Simulation summary

crystal	system	functional	remark	F 1s core level to amorphous In<sub>3</sub>GaZn<sub>2</sub>O<sub>8</sub> VBM energy separation (calibrated to one measured peak) [eV]
a-Al<sub>2</sub>O<sub>3</sub>-coated a-In<sub>3</sub>GaZn<sub>2</sub>O<sub>8</sub>	added F atom (bonded to 1 Al at 1.83 Å and 1 Ga at 1.95 Å with an angle of 133°; 0.7 Å into the amorphous In3GaZn2O8 from the interface) at an O vacancy with added 2 F (charge 0; 0.7 Å into the amorphous In3GaZn2O8 from the interface) in a stack	HSE06 ΔSCF	atoms' shifts narrowly missed their lab check; one small model of the interface	682.89